Compound, System, Theory, Remark, Result
"Si(111), with one OH on each top Si atom", "reaction O-H* + SiMe3(NMe2) → O-SiMe3* + HNMe2 (first ligand exchange), slab model with a 1.15 nm² lateral cell", ωB97M-V//r²SCAN+rVV10 with a CCSD(T) cluster correction, r2SCAN+rVV10 missed its lab check on barriers, "activation barrier (from the adsorbed state) 0.46 eV; transition-state energy (relative to the separated reactants) -0.26 eV; reverse barrier (from the adsorbed products) 1.06 eV; overall barrier (largest rise from any state to a later one, desorption included) 0.46 eV"
amorphous SiO2 with 4.1 OH per nm², "etch step (*O)2Si(OH)2 + HCOOH(g) → (*O)Si(OCHO)(OH)2 + *OH (HCOOH breaking the Si-O back bond; once the site has reacted with 1 H2O), at the Si that starts bonded to O at 1.61, O at 1.63, O at 1.63 and O at 1.63 Å, whose 1.63 Å bond breaks, 1.45 nm² cell", HSE06-D3(BJ)//r²SCAN+rVV10 with a CCSD(T) cluster correction, "r2SCAN+rVV10 missed its lab check on barriers; one patch of a glass that a learned potential made; one site of one small amorphous model; the surface is metastable, as it has a lower form", activation barrier (from the adsorbed state) 1.54 eV; transition-state energy (relative to the separated reactants) 0.70 eV; reverse barrier 0.67 eV